DFT results

Crystal  Symmetry  Case  Functional  Remark  Result  observed
TlInAl2Po4  I422, No. 97  -  PET-MAD-S 1.6 (machine-learned potential)  -  mean atomic volume 34.5 Å^3/atom  -
bct Sn  I4/mmm  (001) surface, 6.7 Å film  optB86b-vdW  doubtful: it includes the strain energy of another functional's geometry  E_surf 0.46 J m⁻²  Sn (I41/amd): mean surface energy 0.68 J/m² (polycrystal)
Hf3NbCN2  Imm2, No. 44  neutral vacant hafnium site (site 2 of 3), supercell size: 35 atoms, reference: pure elements  r²SCAN  -  formation enthalpy 2.81 eV  -
In4Ga4Se7Te  P1  neutral Se vacancy (site 7 of 7), 32-atom cell  LDA  -  theoretical widest DOS gap near the Fermi level E_F 0.317 eV; theoretical occupied-unoccupied gap 0.317 eV  -
SrAl4O7 (strontium dialuminate)  C2/c, No. 15  hydrogen substitutional on oxygen (site 1 of 4), 1 out of 28  HSE06  -  ΔE_sub 7.65 eV  -
Cd5Zn2S7  Cm, No. 8  neutral vacant cadmium site (site 3 of 5), 28 atoms per supercell  HSE06  -  theoretical widest DOS gap near the Fermi level E_F 2.327 eV; theoretical occupied-unoccupied gap 0.000 eV  -
IrCo7  Fm-3m, No. 225  nickel substitutional on cobalt (next to 12 Co), 1 out of 28  TM  -  D(E) averaged from about 0.4 eV below to about 0.4 eV above E_F 1.145 states/eV per atom; spin polarisation of the electronic states near the Fermi level -52.77 %; total spin moment per cell 49.02 μ_B; largest local magnetic moment (spin contribution) 1.870 μ_B  -
RaCa2Sb2 (11-20)  P-3m1, No. 164  10.3 Å slab  r²SCAN  -  theoretical bandgap 1.50 eV  -
LiRh4GaO8  F-43m, No. 216  neutral rhodium antisite on the gallium site, 56 atoms per supercell  r²SCAN  -  mean radial displacement of the defect's first coordination shell (positive outward) 0.186 Å; largest atomic shift in the host crystal 0.186 Å  -
YInSe3  R3m, No. 160  arsenic substitutional on selenium (next to 1 In), 1 out of 21  r²SCAN+D3(BJ)  -  ΔE_sub 2.46 eV  -
InAl4P4Sb  Imm2, No. 44  -  PET-OMAD-S+D3(BJ) (machine-learned potential)  -  mean atomic volume 22.2 Å^3/atom  -
Sr3AsBi (100)  Pmmn, No. 59  9.6 Å slab  HSE06  -  mean nearest-neighbour distance 3.135 Å; film thickness measured between the outermost atomic centers 9.189 Å; minimum distance between any two atoms 3.066 Å  -